Computed values

DFT (PBEsol) gives Mo2Cr3C2 (C2/m) ([100] axis strained uniaxially by +2.4%) an average volume per atom of 10.4 Å³ per atom.
r2SCAN meta-GGA predicts that Ni2HfGe2 (I4/mmm) has a heat of formation of -0.49 eV/atom.
HSE06 hybrid DFT predicts that CaInI3 (Cmcm) (remark: doubtful: it includes the strain energy of another functional's geometry) has a heat of formation of -1.34 eV/atom.
PBEsol+DMFT predicts that CoPt2Ni5 (I4/mmm) has a largest paramagnetic-state d-shell local moment at long times of 1.656 μB and a largest instantaneous d-shell magnetic moment of 1.900 μB.